A Mo interstitial defect in 4H-SiC [P63mc] (4H polytype, charge +2, spin 1, about Cs symmetry) was studied in PBEsol on HSE06 geometries (remark: the ground state is unsure), where its net spin magnetization summed over all C sites equals 0.76 electrons, its net spin magnetization summed over all Mo sites equals 0.91 electrons and its net spin magnetization summed over all Si sites equals 0.33 electrons. Within r²SCAN on HSE06 geometries, a substitutional Mg impurity neighboring the vacancy in diamond (C) (charge -3, spin 1/2, about Ci symmetry) is found to have a net spin magnetization summed over all C sites of 0.97 electrons and a net spin magnetization summed over all Mg sites of 0.03 electrons.